DFT results

1. Zn2SnO4 (P4122) with W on 6.25% of the Zn sites (1.5×10²¹ cm⁻³), periodic array of neutral dopants, site beside 6 O, at the undoped r2SCAN lattice, second-lowest competing form, site symmetry 2: r2SCAN (remark: not checked against measurements) ΔE relative to the preferred form with site symmetry 2 1.25 eV, mean nearest-neighbour distance of tungsten 2.058 Å, smallest first-neighbour distance around tungsten 1.995 Å, longest first-neighbour distance around the tungsten atom 2.134 Å, magnitude of the W off-centring from the lattice site 0.05 Å